{"compound": "tetragonal Al₂BaMn₂", "space_group": "I4/mmm", "system": "using the BaMn₂Sn₂ cell parameters", "method": "HSE", "electronic density of states near the Fermi level (within about 0.2 eV) [states/eV per atom]": 0.602, "highest spin moment of any atom [μ_B]": 4.716}